Simulation summary

## reaction cyclo[C(CH3)(NCH3)N(CH3)Si]* → SiN(C(CH3)(NCH3))(CH3)* on Ru(10-11)
harmonic transition-state theory on r2SCAN+rVV10//rev-vdW-DF2 results
remark: the same calculation in rev-vdW-DF2 missed its lab check on barriers; a pose with a barely broken bond is lower; DFT didn't follow the whole path
log10 of the forward rate constant in s⁻¹ (200 °C): 7.0
log10 of the forward rate constant in s⁻¹ (300 °C): 8.0
log10 of the forward rate constant in s⁻¹ (400 °C): 8.6

## MoOBr₂* → MoOBr* + Br* on Mo(111)
harmonic transition-state theory on optB88-vdW//rev-vdW-DF2 results
remark: the same calculation in rev-vdW-DF2 missed its lab check on barriers; the saddle has no imaginary mode on a rigid slab
log10 of the forward rate constant in s⁻¹ (200 °C): 11.1
log10 of the forward rate constant in s⁻¹ (300 °C): 11.4
log10 of the forward rate constant in s⁻¹ (400 °C): 11.6
log10 of the backward rate constant in s⁻¹ (300 °C, per site at unit coverages): 8.4